Computed values

compound & space group & method & color coordinate L* & a* (CIELAB colour) & b* & C*$_{ab}$ \\
\hline
intermetallic TiNi$_{9}$Zn$_{2}$ & P4/mmm & DFT (r2SCAN) & 85 & 2 & 5 & 5 \\
lanthanum magnesium silicide (LaMgSi) & Pnma & DFT (r2SCAN) & 75 & 3 & -2 & 4 \\
intermetallic MgRh$_{5}$Al$_{4}$ & P4/mmm & DFT (r2SCAN) & 76 & 1 & 3 & 3 \\
tantalum molybdenum silicide (Ta$_{2}$MoSi$_{6}$) & C222 & DFT (r2SCAN) & 77 & 1 & -2 & 2 \\
PdSe$_{2}$S$_{2}$ & P-1 & DFT (r2SCAN) & 71 & 6 & 7 & 9 \\
mercury niobium fluoride (Hg$_{3}$NbF$_{6}$) & P-31m & r²SCAN+rVV10 & 84 & 0.00 & 2 & 2 \\
AlB2-type ScB$_{2}$ & P6/mmm & DFT (r2SCAN) & 69 & -4 & -4 & 6 \\
intermetallic HfTiNi & Cmcm & DFT (r2SCAN) & 80 & -2 & 4 & 5 \\
platinum beryllium silicide (PtBeSi) & Pnma & DFT (r2SCAN) & 75 & -2 & 2 & 3 \\
yttrium magnesium platinum germanide (Y$_{2}$MgPt$_{3}$Ge$_{4}$) & P-4m2 & DFT (r2SCAN) & 73 & -1 & 1 & 2 \\
intermetallic Mg$_{8}$RuAg$_{2}$ & Immm & DFT (r2SCAN) & 84 & 0.00 & -1 & 1 \\
strontium aluminum oxide (Sr$_{2}$AlO$_{4}$) & I4/mmm & DFT (r2SCAN) & 46 & -10 & 31 & 33 \\